Tersoff (force field) gives SiO₂ (silica) (space group P6₃22) (+2.4% equibiaxial strain in (0001), other strain components zero) an energy relative to the unstrained cell of 9.525 meV/atom and a mean in-plane stress, positive in tension of 3.791 GPa.
rev-vdW-DF2 gives ordered TiS₁.₅Se₀.₅ (space group P3m1) (+1.5% equibiaxial strain in (0001), other strain components zero) an energy relative to the unstrained cell of 3.533 meV/atom and a mean in-plane stress, positive in tension of 2.221 GPa.
GFN1-xTB (tight binding) gives ZrTi2VC4 (space group Pmmm) (-3.6% biaxial strain in the (001) plane) an energy relative to the unstrained cell of 40.96 meV/atom and a mean in-plane stress, positive in tension of -19.51 GPa.
PET-OMAD-S+D3(BJ) (machine-learned potential) gives In₅P₂As₂Sb (space group Imm2) (-3% (001) biaxial strain) an energy relative to the unstrained cell of 10.44 meV/atom and a mean in-plane stress, positive in tension of -2.105 GPa.
rigid-ion Morse (force field) gives Mn₂ZrTiO₆ (space group R3) (+1.5% (0001) biaxial strain) an energy relative to the unstrained cell of 5.527 meV/atom and a mean in-plane stress, positive in tension of 4.904 GPa.
MACE-MPA-0+D3(BJ) (machine-learned potential) predicts that monoclinic GaAlO₃ (+1.2% (010) biaxial strain) has an energy relative to the unstrained cell of 3.263 meV/atom and a mean in-plane stress, positive in tension of 4.199 GPa.
MACE-MPA-0 (machine-learned potential) predicts that Ni₄Zn (space group R-3m) ([0001] axis strained by -2.4%, remaining dimensions unchanged) has an energy relative to the unstrained cell of 7.169 meV/atom and a uniaxial stress, positive in tension of -8.679 GPa.
MACE-MPA-0 (machine-learned potential) gives BaCrSb₂ (space group I4/mmm) (uniaxial strain ∥ [100]: +1.2%) an energy relative to the unstrained cell of 0.674 meV/atom and a uniaxial stress, positive in tension of 0.577 GPa.
DFT-PBE gives SnGe₂Se₃ (space group Cm) ([001]–[010] shear strain: +1.5%) an energy relative to the unstrained cell of 0.202 meV/atom and a shear stress of 0.167 GPa.
DFT-r2SCAN predicts that AlTaO₄ (aluminum tantalate) (space group Cmc2₁) (-1.5% (001) biaxial strain) has an energy relative to the unstrained cell of 5.325 meV/atom and a mean in-plane stress, positive in tension of -4.722 GPa.
GFN1-xTB (tight binding) predicts that In₄P₂AsSb (space group Pmm2) (uniaxial strain ∥ [010]: +2.25%) has an energy relative to the unstrained cell of 2.198 meV/atom and a uniaxial stress, positive in tension of 1.121 GPa.
DFT (LDA) gives Zn₂PCl (space group P3m1) (-2.4% (0001) biaxial strain) an energy relative to the unstrained cell of 13.10 meV/atom and a mean in-plane stress, positive in tension of -4.188 GPa.
PET-OMat-S (machine-learned potential) predicts that ordered PbS₀.₇₅Se₀.₂₅ (space group R-3m) (-1% (0001) biaxial strain) has an energy relative to the unstrained cell of 1.055 meV/atom and a mean in-plane stress, positive in tension of -0.623 GPa.
PET-OMAD-S+D3(BJ) (machine-learned potential) gives ZnS (zinc sulfide) (space group P3m1) (-3% (0001) biaxial strain) an energy relative to the unstrained cell of 17.59 meV/atom and a mean in-plane stress, positive in tension of -5.165 GPa.
PET-OMat-S (machine-learned potential) gives a 2D sheet of WSeTe (uniaxially strained by +3% along a shortest lattice vector) an energy relative to the unstrained cell of 7.021 meV/atom and a uniaxial stress, positive in tension of 2.070 N/m.
SevenNet-l3i5 (machine-learned potential) predicts that Mg4SnGeSi2O12 (space group P1) (+2% biaxial strain in the (100) plane, other dimensions held) has an energy relative to the unstrained cell of 5.508 meV/atom and a mean in-plane stress, positive in tension of 3.312 GPa.
MACE-MPA-0 (machine-learned potential) predicts that CoFe (space group Pmm2) (-2% (001) biaxial strain) has an energy relative to the unstrained cell of 12.01 meV/atom and a mean in-plane stress, positive in tension of -8.614 GPa.
GFN1-xTB (tight binding) gives Ti₄C₃N (space group Pm-3m) (-0.8% (001) biaxial strain) an energy relative to the unstrained cell of 1.756 meV/atom and a mean in-plane stress, positive in tension of -4.058 GPa.
DFT-PBE gives Sc₄Ir₇Co (space group C2/m) ([001] axis strained by +2.4%, remaining dimensions unchanged) (remark: doubtful: it includes the strain energy of another functional's geometry) an energy relative to the unstrained cell of -5.387 meV/atom.
DFT-PBE predicts that NaBaIn₂GaP₄ (space group P-42m) (uniaxial strain ∥ [001]: -4.5%) has an energy relative to the unstrained cell of 5.976 meV/atom and a uniaxial stress, positive in tension of -1.435 GPa.
PET-OMAD-S (machine-learned potential) predicts that AlZrCN (space group P4/mmm) (-1.5% biaxial strain in the (001) plane) has an energy relative to the unstrained cell of 9.409 meV/atom and a mean in-plane stress, positive in tension of -9.429 GPa.
rigid-ion Morse (force field) gives MnGeO₃ (manganese metagermanate) (space group R3c) (-1.2% (0001) biaxial strain) (remark: doubtful) an energy relative to the unstrained cell of 4.149 meV/atom and a mean in-plane stress, positive in tension of -5.617 GPa.
PET-OMat-S (machine-learned potential) predicts that LaTiFe₄Si₄ (space group C2/m) (uniaxial strain ∥ [010]: +1.5%) has an energy relative to the unstrained cell of 1.572 meV/atom and a uniaxial stress, positive in tension of 2.368 GPa.
DFT-PBE predicts that rock-salt GaN (space group Fm-3m) (-4.5% biaxial strain in the (001) plane, other dimensions held) has an energy relative to the unstrained cell of 69.80 meV/atom and a mean in-plane stress, positive in tension of -28.91 GPa.